First-principles data

We ran PBEsol on HSE06 geometries on Zn_Al–Li_Al in wurtzite AlN (P63mc, #186) (charge -1, spin 1, about Cs symmetry, nucleus: N with 3 Al at 1.90 to 1.91 Å and 1 Li at 2.23 Å, with the most spin) and found that its isotropic ¹⁴N hyperfine coupling a is 6.42 MHz, its axial ¹⁴N hyperfine coupling b (A∥ = a + 2b) is 13.0 MHz, its quadrupole coupling eQVzz/h of ¹⁴N is 3.97 MHz and its net spin on the atom (in its Voronoi cell) is 0.565 electrons.